Calculated properties

The (110) facet of SrLa5In4 [P4/mmm] (8.3 Å film) was studied in hybrid DFT (HSE06), where its theoretical bandgap equals 0.00 eV.

Within r2SCAN+rVV10, Sn6SiO8 [F-43m] (remark: doubtful: it includes the strain energy of another functional's geometry) is found to have a ΔEf of -1.77 eV per atom.

La4Zr3ScBi2Sb2 [C2] was studied in hybrid DFT (HSE06) (remark: doubtful: the cell and its end members may not have kept one structure), where its mixing energy relative to La2Sc2BiSb and La2Zr2BiSb in the I4mm structure equals 15.89 meV/atom.

AgZn2AlTe4 [I-42m] was studied in hybrid DFT (HSE06), where its theoretical largest eigenvalue gap in the neighborhood of the Fermi level equals 2.001 eV and its theoretical E_LUMO − E_HOMO equals 2.001 eV.

Fe5GaAl2 [I4/mmm] was studied in PBEsol+DMFT, where its max. long-lived d moment (PM state) equals 2.156 μ_B and its largest equal-time local magnetic moment of any d shell equals 2.494 μ_B.

Within DFT (r2SCAN), a neutral Cs vacancy in Cs2KMoF6 [Fm-3m] (30-atom cell) is found to have a total spin magnetic moment of the cell of 8 μ_B and a largest atomic spin magnetic moment of 1.929 μ_B.

Within hybrid DFT (HSE06), the (100) facet of Sr2TeH2 [I4/mmm] (6.2 Å film) (remark: doubtful: the run may have ended in a false, metastable or unconverged electronic or spin state) is found to have a theoretical minimum direct energy gap of 1.073 eV.

Within N12, Ca3Cu7Mg2 [R-3m] is found to have a density of states N(E) averaged over approximately EF ± 0.4 eV of 0.500 states/eV per atom.